| crystal | symmetry | case | method | remark | result |
|---|---|---|---|---|---|
| Cr2CN | P-6m2 | - | SCAN | - | density of states within about 0.2 eV of the Fermi level 0.461 states/eV per atom |
| Pt | Fm-3m | at 8 GPa | DFT (PBE) | - | density of states within about 0.2 eV of the Fermi level 1.762 states/eV per atom; mean Fermi velocity 4.340 10⁵ m/s |
| rock-salt zirconium mononitride | - | - | revTPSS | - | density of states within about 0.2 eV of the Fermi level 0.328 states/eV per atom; mean Fermi velocity 10.33 10⁵ m/s |
| orthorhombic silver tin antimonide Ag6SnSb | Pmm2, #25 | - | DFT (PBEsol) | - | density of states within about 0.2 eV of the Fermi level 0.235 states/eV per atom |
| AuTe2I | Pmma | +1.5% shear strain between [010] and [100] | r2SCAN+rVV10 | doubtful | density of states within about 0.2 eV of the Fermi level 0.101 states/eV per atom |
| trigonal CdHgOSe | P3m1, #156 | - | DFT (PBE) | - | density of states within about 0.2 eV of the Fermi level 0.190 states/eV per atom; mean Fermi velocity 2.320 10⁵ m/s |
| rhombohedral BiNiO3 (bismuth nickelate) | R3c, #161 | +0.8% biaxial strain in the (0001) plane | revPBE | - | density of states within about 0.2 eV of the Fermi level 0.544 states/eV per atom; energy relative to the unstrained cell 1.302 meV/atom; mean in-plane stress, positive in tension 2.137 GPa |
| hexagonal Ru2Pd2GeSi | P-6m2, #187 | - | DFT (r2SCAN) | - | density of states within about 0.2 eV of the Fermi level 0.652 states/eV per atom |
| rhombohedral antimony | - | at 1 GPa | LDA (VWN) | doubtful: the k-mesh, or the interpolation on it, may be too coarse | density of states within about 0.2 eV of the Fermi level 0.077 states/eV per atom |
| Si5C3Ge2 | Imm2 | - | DFT (r2SCAN) | - | density of states within about 0.2 eV of the Fermi level 0.109 states/eV per atom |
| tetragonal dimolybdenum boride | I4/mcm, #140 | +2% biaxial strain in the (001) plane, other dimensions held | DFT (r2SCAN) | - | density of states within about 0.2 eV of the Fermi level 0.702 states/eV per atom; energy relative to the unstrained cell 20.15 meV/atom; mean in-plane stress, positive in tension 12.67 GPa |
| δ-Pd2Al3 | P-3m1, #164 | - | DFT (r2SCAN) | - | density of states within about 0.2 eV of the Fermi level 0.212 states/eV per atom |
| trigonal WSiC2 | P3m1, #156 | - | DFT (PBEsol) | - | density of states within about 0.2 eV of the Fermi level 0.390 states/eV per atom |
| MnP-type iron arsenide | - | at 5 GPa | DFT (LDA) | doubtful | density of states within about 0.2 eV of the Fermi level 0.469 states/eV per atom |
| cubic BiCrSrCaSe6 | F-43m, #216 | - | DFT (PBE) | - | density of states within about 0.2 eV of the Fermi level 0.823 states/eV per atom; spin polarisation near the Fermi level 44.96 %; largest spin moment on one atom 2.564 μB |
| tetragonal sodium chromium nitride NaCrN2 | I-42d, #122 | +0.8% biaxial strain in the (001) plane | DFT (PBE) | - | density of states within about 0.2 eV of the Fermi level 0.378 states/eV per atom; spin polarisation near the Fermi level 56.04 %; largest spin moment on one atom 1.061 μB; energy relative to the unstrained cell 0.388 meV/atom; mean in-plane stress, positive in tension 0.706 GPa |